monoclinic In3S6Sn [P21/m, #11] by r2SCAN+rVV10 -> main component Vzz of the EFG tensor at Sn 5.49 ×10²¹ V/m², asymmetry parameter η of the Sn EFG tensor 0.58